Computed values

Q: What does GGA-PBEsol give for CaZnOTe in P6₃mc, no. 186?
A: The static dielectric constant is 13.5.

Q: What does r2SCAN+D3(BJ)-ATM give for Rb₄AuHCl₂ in P2/m, no. 10?
A: The static dielectric constant is 6.7.